r2SCAN run on E-phase Mg3Cr2Al18, V_Mg⁰ defect, 8a site (0.12, 0.12, 0.12), Mg-rich conditions finished: E_f = 0.32 eV
r2SCAN run on Sc2InS in R-3m, rhombohedral, V_In⁰ defect, In-rich chemical potentials finished: E_f = 2.32 eV
r2SCAN run on antiperovskite Gd3AlC, V_C⁰ defect, C-rich chemical potentials finished: E_f = 0.80 eV
r2SCAN run on TiRu3O8 in Immm, orthorhombic, V_O⁰ defect, Wyckoff site 4g, x = 0, y = 0.31, z = 0, oxygen-rich environment finished: E_f = 3.39 eV
r2SCAN run on Ni2Ga in P63/mmc, neutral Ga vacancy, Ga-rich (remark: Another defect let the crystal relax to a form that is 6 meV per atom lower, so the crystal may be unstable, though in a metal so small a gain may come from the sampling of k-points) finished: E_f = 1.44 eV
r2SCAN+rVV10 run on Nb5S8 in P312, trigonal, V_S⁰ defect, 6l site at (0.33, 0.0, 0.56), under S-rich conditions finished: E_f = 3.21 eV
r2SCAN run on CaGa2As2 in R-3m, rhombohedral, V_As⁰ defect, As-rich chemical potentials finished: E_f = 3.18 eV
r2SCAN run on yavapaiite-type BaHf(PO4)2, V_O⁰ defect, Wyckoff 4i, x = 0.31, y = 0, z = 0.9, oxygen-rich growth finished: E_f = 4.66 eV
r2SCAN run on ilmenite-type cadmium metagermanate, V_O⁰ defect, O-rich chemical potentials finished: E_f = 4.18 eV
r2SCAN run on Sr9Cu2Zn4O14 in C2/m, monoclinic, V_Cu⁰ defect, Cu-rich chemical potentials finished: E_f = 1.85 eV
r2SCAN run on calcium scandium oxide in Pnma, orthorhombic, V_Ca⁰ defect, Ca-rich chemical potentials finished: E_f = 8.82 eV
r2SCAN run on YPdIn in P-62m, hexagonal, V_Pd⁰ defect, 1a site (0, 0, 0), Pd-rich conditions finished: E_f = 1.55 eV